First-principles data

formula; symmetry; case; measured; functional; specific surface energy [J/m²]
BaAl2Te4; P4/nbm; (210) surface, ending in BaTe (out of BaAl2Te2) over Te, Al2Te (out of BaAl2Te2) and Te; -; r2SCAN+rVV10; 0.44
olivine-type Mg2S4Si; -; (121)-oriented surface, terminated by S over 2 S; -; r2SCAN; 0.56
BaMoO8P2; P-1; (110)-oriented surface, terminated by O over O; -; r2SCAN+U; 0.73
Ba6Cl2O12PtRu2; P-3m1; (10-10)-oriented surface, terminated by Ba3OCl over O; -; r2SCAN; 0.61
CGeMn2Sc2Si; Cm; (010)-oriented surface, terminated by CGeMn2Sc2Si over CGeMn2Sc2Si; -; r2SCAN; 1.91
Ba2CaMoO6; Fm-3m; (110)-oriented surface, terminated by 2 O over Ba2CaMoO2; -; r2SCAN; 1.04
pyrite FeS2; -; (100)-oriented surface, terminated by S over Fe; -; r2SCAN; 1.19
Fe7Co; Immm; (011) surface, ending in half a plane of Fe over Fe, Fe, Fe and Co; -; r2SCAN; 2.66
BiPd2Y; Fm-3m; (111)-oriented surface, terminated by half a layer of Bi over Pd; -; r2SCAN; 0.97
Li3In2; R-3m; (0001) surface, ending in half a plane of Li over Li and In; -; r2SCAN; 0.63
Ag2TeSeS2; Cc; (010) surface, ending in S over Ag; -; r2SCAN+rVV10; 0.44
LaAgSb2; P4/nmm; (100) surface, ending in LaAgSb2 over LaAgSb2; -; r2SCAN+rVV10; 1.13
GaSc; Cmcm; (110)-oriented surface, terminated by Sc over Ga; -; r2SCAN; 1.71
inverse Heusler Fe2GaNi; -; (110)-oriented surface, terminated by Fe2GaNi over Fe2GaNi; -; r2SCAN; 1.96
PrS6Y3; P21/m; (30-1)-oriented surface, terminated by S over 2 S; -; r2SCAN; 0.67
LaMgZn2; Fm-3m; (110)-oriented surface, terminated by LaMgZn2 over LaMgZn2; -; r2SCAN; 1.00
Co4MgTb; F-43m; (110)-oriented surface, terminated by half a layer of Co over TbMgCo2; -; r2SCAN; 1.70
thortveitite-type Sc2Ge2O7; C2/m; (110) surface, ending in 2 O over Sc; -; r2SCAN; 1.04
marcasite-type FeP2; Pnnm; (110) surface, ending in P over P and 2 Fe; -; r2SCAN; 2.13
C2NiSc; P4/nmm; (100)-oriented surface, terminated by C2NiSc over C2NiSc; -; r2SCAN; 2.21
orthorhombic BaCO3; Pnma; (101)-oriented surface, terminated by 2 O over BaC; -; r2SCAN; 0.44
Sr2MnO4; I4/mmm; (001) surface, ending in O over Sr; -; r2SCAN+U; 0.66
BNO10Pb6; Pmmn; (010)-oriented surface, terminated by Pb over Pb and 2 O; -; r2SCAN+rVV10; 0.62
CuMnTe4; P2/m; (001) surface, ending in half a plane of Cu over Te; -; r2SCAN+rVV10; 0.48
Rh2O3(II)-type Fe2O3; -; (001)-oriented surface, terminated by half a layer of O over O and Fe; Fe2O3 (R-3c): mean surface energy 1.357 J/m²; r2SCAN+U; 1.51
AlBeNa3O8Si2; P21212; (011)-oriented surface, terminated by 2 O over Be; -; r2SCAN; 1.06
B2Ba2ClO6Yb; P21/m; (101)-oriented surface, terminated by Cl over 2 O; -; r2SCAN; 0.54
B2BaGa2O7; R32; (10-14)-oriented surface, terminated by O over Ga, O and O; -; r2SCAN; 0.64
FeIr7; Fm-3m; (110) surface, ending in half a plane of Ir over FeIr3; -; r2SCAN; 2.90
Ca2Pd2Sb; C2/c; (110) surface, ending in half a plane of Ca over Pd; -; r2SCAN; 0.94
R-Nb2O5; -; (001)-oriented surface, terminated by O over Nb; -; r2SCAN; 0.63
K2CdCr2O8·2H2O; P-1; (01-1) surface, ending in KH over O; -; r2SCAN; 0.26